First-principles data

According to rVV10, a bismuth substitutional on tellurium (site 3 of 3) in Hf2SeTe3 (No. 156) (1-in-12 replacement) has a density of states within about 0.4 eV of the Fermi level of 0.506 states/eV per atom.

According to PBEsol, the (11-20) surface of CoAg (P-6m2) (6.7 Å film) has a net moment of 0.84 μB per atom.

According to r²SCAN, Ti2TaNbSi8 (No. 6) has a density of states within about 0.4 eV of the Fermi level of 0.374 states/eV per atom and an energy of mixing from TiNbSi4 and TiTaSi4 in the P21/m structure of -0.459 meV/atom.

According to MACE-MPA-0 (machine-learned potential), ScGaIn2O6 (R3) has a shear modulus (Hill average) of 67.24 GPa, a Young's modulus (Hill average) of 176.8 GPa, an elastic constant C11 of 272.6 GPa, an elastic constant C12 of 133.3 GPa, an elastic constant C13 of 101.9 GPa and an elastic constant C33 of 226.0 GPa.

According to PBEsol, SnSi3 (No. 12) has a shear modulus (Hill average) of 47.58 GPa, a Young's modulus (Hill average) of 118.2 GPa, a Poisson's ratio (Hill average) of 0.242, a Vickers hardness (empirical estimate) of 7.185 GPa, a longitudinal speed of sound in a polycrystal of 6.189 km/s and a transverse speed of sound in a polycrystal of 3.610 km/s.

According to PBE0, InAlO3 (No. 161) has a calculated band gap of 5.02 eV.

According to PBE, Bi substituting for Se (next to 4 Zn) in Cd2Zn3Se3Te2 (Cm) (1 in 9) (remark: doubtful: it includes the strain energy of another functional's geometry) has a substitution energy of 2.22 eV.

At the r²SCAN level, Ti3Ni4 (No. 148) (remark: doubtful: the average over energy may be far from the value at the Fermi level itself, and can even change the other way) shows a density of states within about 0.4 eV of the Fermi level of 0.804 states/eV per atom.